DFT results

PBEsol ΔSCF on r2SCAN+rVV10 geometries run on bare TiN(100), surface Ti atom (bonded to 5 N, and to C of the adsorbate; 0.1 Å above the adsorbate-free surface's top heavy atom; one of 2 alike) beside the adsorbed product of the step AlMe2* → AlMe* + Me* (earlier: AlMe3 monomer dissociates at its bond to Me), coverage 0.86 per nm² (remark: its lab check passed, but had no case like this; the program warned about the relaxation's electronic state; the product may have lower forms) finished: core-level Ti 2p3/2 binding-energy shift (relative to the substrate's own line) = 0.26 eV
RPBE ΔSCF on r2SCAN+rVV10 geometries run on clean (001)-oriented C54 TiSi2 surface, surface Ti atom (bonded to 8 Si, and to Cl of the adsorbate; 0.1 Å above the adsorbate-free surface's top heavy atom; one of 2 alike) beside reacted MoOCl4 (split into Cl2Mo (on Si and Ti), O (on Si and Ti) and 2 × Cl (on Ti)), surface concentration Γ = 0.64 nm⁻² (remark: its lab check passed, but had no case like this; the thin slab distorts; the surface is metastable, as it has a lower form; other products may be lower) finished: core-level Ti 2p3/2 binding-energy shift (relative to the substrate's own line) = 0.82 eV